AlGeF₅ (P2₁2₁2₁) was studied in HSE06, on the structure from r²SCAN, of the electrons alone, at long wavelengths, where its birefringence in HSE06 equals 0.030 and its refractive index in HSE06 equals 1.522.
Within HSE06, on the structure from r²SCAN, of the electrons alone, at long wavelengths, the gadolinium silver titanium oxide GdAgTi₂O₆ (Pmc2₁) is found to have a birefringence in HSE06 of 0.091 and a refractive index in HSE06 of 2.322.